- volume diffusion of tungsten in copper: DFT (r2SCAN) (remark: this method missed its lab check) energy of the substitutional W above the most stable state of W there 0.00 eV, energy of the pair of substitutional W and a vacancy on Cu sites above the most stable state of W there 1.12 eV